DFT results

Task: estimate the CCSD(T) with measured sublimation enthalpies result for the reaction MoCl4(g) + 2 HCHO(g) → Mo(s) + 2 CO(g) + 4 HCl(g).
Answer: reaction enthalpy at 298 K -0.67 eV

Q: What does CCSD(T) with measured sublimation enthalpies give for the reaction Ru(cod)(CO)3(g) + 2 CH3CH(CH3)OH(g) → Ru(s) + 2 CH3C(CH2)OH(g) + 4 C2H4(g) + 3 CO(g) (cod: 1,5-cyclooctadiene)?
A: The reaction enthalpy at 298 K is 4.83 eV.

Q: What does ωB97M(2) with measured sublimation enthalpies give for the reaction 1/2 [RhCl(PF3)2]2(g) + 1/6 B2H6(g) → Rh(s) + 1/3 BCl3(g) + 2 PF3(g) + 1/2 H2(g) (remark: the same calculation in ωB97M-V missed its lab check)?
A: The reaction enthalpy at 298 K is 0.61 eV.

Q: What does ωB97M(2) with measured sublimation enthalpies and rev-vdW-DF2's formation energy of the solid give for the reaction 13/3 AlH3(N(CH3)3)(g) + TiI4(g) → Al3Ti(s) + 4/3 AlI3(g) + 13/3 N(CH3)3(g) + 13/2 H2(g) (remark: the same calculation in ωB97M-V missed its lab check)?
A: The reaction enthalpy at 298 K is -0.53 eV.